DFT results

Formula & Space group & Theory & Result \\
\hline
Sn$_{4}$(C$_{2}$O$_{4}$)(PO$_{4}$)$_{2}$ & P2$_{1}$/c, no. 14 & r²SCAN & shear modulus 17.2 GPa; Young's modulus 39.4 GPa; Poisson ratio 0.15; density 4.04 g/cm³; hydrostatic bulk modulus 17.4 GPa; universal anisotropy index 1.4 \\
CaWN$_{3}$ & C2/m, no. 12 & r²SCAN & distance to the next valence band 0.84 eV \\
Sr$_{2}$HgOsO$_{6}$ & R3, no. 146 & r²SCAN & electrons per atom (filled shells, Hg 5d) 9.8; band centre from the valence band top (filled shells, Hg 5d) -6.73 eV; electrons per atom (filled shells, Os 5d) 5.0; band centre from the valence band top (filled shells, Os 5d) -5.37 eV; electrons per atom (filled shells, O 2p) 5.0; band centre from the valence band top (filled shells, O 2p) -3.53 eV \\
Ce$_{3}$Cm$_{5}$N$_{8}$ & R-3m, no. 166 & r²SCAN & volume 16.1 Å³/atom \\
Y$_{4}$RhSn & C2/c, no. 15 & r²SCAN & net moment 0.04 μB/atom \\
Sr2Cu3InSn4 & P-4m2 & r²SCAN & interband ε2 (0.5 eV) 36; interband ε2 (0.75 eV) 22; interband ε2 (1 eV) 14; interband ε2 (1.25 eV) 12; interband ε2 (1.5 eV) 17; interband ε2 (2 eV) 19 \\
MnPuF$_{6}$ & Fm-3m, no. 225 & r2SCAN+U & magnetisation 0.69 T \\
BaCu$_{2}$Sb$_{2}$Se$_{6}$ & P-1, no. 2 & r2SCAN+rVV10 & elastic constant (C11) 58.4 GPa; elastic constant (C12) 4.9 GPa; elastic constant (C13) 8.4 GPa; elastic constant (C22) 36.0 GPa; elastic constant (C23) 8.9 GPa; elastic constant (C33) 37.1 GPa \\
Au$_{2}$GeP$_{2}$ & C2/m, no. 12 & r²SCAN & mean Bader charge (Au) -0.11 e; mean Bader charge (Ge) 0.45 e; mean Bader charge (P) -0.12 e \\
MgRuPt$_{6}$ & C2/m, no. 12 & r²SCAN & energy of formation -0.26 eV/atom \\
Ti$_{2}$PtIn & P4/mmm, no. 123 & r²SCAN & mean spins with what they induce (Ti) 0.90 μB \\
Np$_{3}$Te$_{4}$ & I-43d, no. 220 & r2SCAN+rVV10 & field gradient Vzz (Te) 2.65 ×10²¹ V/m²; field gradient's asymmetry (Te) 0.00 \\